Calculated properties

Calculations on Cu₂Au₅CoSc₈ (I4/mmm) with DFT-r2SCAN (remark: doubtful: it includes the strain energy of another functional's geometry) yield an energy of mixing from Sc4Au3Cu and Sc4Co3Cu in the P4/mmm structure of 5.472 meV/atom.